crystal; space group; system; method; result
Sn2AsTe; P-3m1; -; rev-vdW-DF2; D(E) averaged from about 0.4 eV below to about 0.4 eV above EF 0.468 states/eV per atom
Hf2Ta2V3C7; R3m; Ti_{V} defect (site 3 of 3), x_Ti = 16.7%; r²SCAN; "lattice parameter a 3.120 Å; lattice parameter c 53.02 Å; avg. dopant–NN distance (6 neighbors) 2.190 Å; lattice volume change on a per-atom basis 0.847 %"
Hf3Nb3B4; Amm2; -; SCAN; D(E) averaged from about 0.4 eV below to about 0.4 eV above EF 0.581 states/eV per atom
HgPbO3; R-3; -; r²SCAN; "lattice parameter a 5.782 Å; lattice parameter c 15.04 Å; D_calc 10.43 g/cm3; average nearest-neighbor distance ⟨dNN⟩ 2.182 Å; shortest nearest-neighbor distance 2.162 Å"